First-principles data

- AgScSe2 in P2_12_12_1: perturbation theory (r²SCAN) clamped-ion permittivity ε_∞ used for AMSET transport calculations 9.6
- Fe9O10 in P-1: Meep, on r²SCAN+U with the gap of HSE06 wire-grid polarisation extinction ratio for 248 nm light 14.7 dB, wire grid polarizer transmission (248 nm) 60 %